chalcopyrite AgGaS2 [I-42d], -4.5% biaxial strain in the (001) plane, other dimensions held / MS0 / strain energy: 44.24 meV/atom / half-trace of the in-plane stress tensor (compression negative): -7.979 GPa
CaPb2SnTe4 [P4/mmm], -1.2% biaxial strain in the (001) plane / PBEsol / strain energy: 3.898 meV/atom / half-trace of the in-plane stress tensor (compression negative): -1.656 GPa
NaCl-type BaO, +4.5% shear strain between [001] and [110] / rigid-ion Morse (force field) / strain energy: 2.253 meV/atom / shear stress: 0.772 GPa
rhombohedral KNbO3, +3% shear strain between [11-20] and [1-100] / r2SCAN+D3(BJ)-ATM / strain energy: 2.742 meV/atom / shear stress: 2.266 GPa
AlSb [F-43m], +0.75% shear strain between [110] and [001] / LDA / strain energy: 0.189 meV/atom / shear stress: 0.285 GPa
rhombohedral ordered Mg0.4Zn0.6S [No. 160], +3.38% shear strain between [1-100] and [11-20] / BEEF-vdW / strain energy: 2.055 meV/atom / shear stress: 0.912 GPa
monoclinic RbC2N2Br [No. 12], -2.25% biaxial strain in the (001) plane / WC (remark: doubtful) / strain energy: 1.143 meV/atom / half-trace of the in-plane stress tensor (compression negative): -0.208 GPa
monoclinic NaAlSe2 [No. 5], +2.4% uniaxial strain along [010], other dimensions held / r²SCAN / strain energy: 1.383 meV/atom / longitudinal stress in uniaxial tension (+) or compression (−): 0.488 GPa